DFT results

[r2SCAN on r2SCAN+rVV10 geometries] bare Mo(110) slab, surface Mo atom (bonded to 10 Mo, and to Se of the adsorbate; level with the adsorbate-free surface's top heavy atom; one of 3 alike) beside reacted H2Se (split into Se (on Mo) and 2 × H (on Mo)), θ = 0.89 nm⁻² (remark: other products may be lower): Bader charge on Mo in the ground state = 0.13 e, Bader charge on core-ionised Mo, counting the hole's positive charge = -0.32 e, max–min spread in initial-state Mo 3d5/2 chemical shifts among like atoms = 0.07 eV